Calculated properties

| Compound | Symmetry | System | Theory | Result |
|---|---|---|---|---|
| Pb2HfSnO6 | P4/mmm | at 5 GPa | r²SCAN | lattice constant a 4.074 Å; lattice constant c 8.089 Å; calculated density 9.990 g/cm³; average nearest-neighbour interatomic distance 2.192 Å |
| InBSeF4 | F-43m | - | PBE | lattice constant a 7.405 Å; calculated density 4.589 g/cm³; average nearest-neighbour interatomic distance 1.885 Å |